First-principles data

Formula  Space group  System  Theory  Remark  Result
zirconium(IV) pyrophosphate  No. 58  C at the O position (C_{O}), Wyck. 2c, x/a = 0, y/b = 0.5, z/c = 0  DD-RSH-CAM  The perfect crystal gains by a distortion that a defect or a carrier set off in another calculation, so it is probably unstable at 0 K, and these numbers are for the undistorted form  E(+2/0) - E_VBM 3.71 eV; E_CBM - E(+2/0) 5.30 eV; E(0/−1) - E_VBM 6.11 eV; E_CBM - E(0/−1) 2.91 eV; E(−1/−2) - E_VBM 6.64 eV; E_CBM - E(−1/−2) 2.38 eV
cubic Dy2O3  -  carbon substituting for dysprosium, Wyckoff position 24d at (0.28, 0, 0.25)  DD-RSH-CAM  4f levels left out  E(+1/−1) - E_VBM 4.79 eV; E_CBM - E(+1/−1) 2.12 eV; E(−1/−2) - E_VBM 6.31 eV; E_CBM - E(−1/−2) 0.60 eV; E(−2/−3) - E_VBM 6.33 eV; E_CBM - E(−2/−3) 0.58 eV
zirconium titanate  No. 13  Ti-on-Zr antisite defect (Ti_{Zr})  r2SCAN with HSE06 band edges  -  E(0/−1) - E_VBM 3.65 eV; E_CBM - E(0/−1) 1.09 eV
NaDySe2 (sodium dysprosium selenide)  No. 166  Dy vacancy (V_{Dy})  r2SCAN+rVV10 with HSE06 band edges  further charges may be stable; 4f levels left out  E(−2/−3) - E_VBM 1.20 eV; E_CBM - E(−2/−3) 1.42 eV